Computed values

ZnGa2Cl4 (zinc gallium chloride) (space group P21/c, #14), (30-1) surface / r2SCAN+rVV10 (remark: perhaps lowered by a distortion) / surface energy 0.16 J/m2